With optB88-vdW, we obtain for tantalum diselenide (TaSe2) (space group P6_3/mmc, No. 194) (at 1 GPa) a near-Fermi-level density of states (DOS, window half-width ≈ 0.2 eV) of 0.829 states/eV per atom.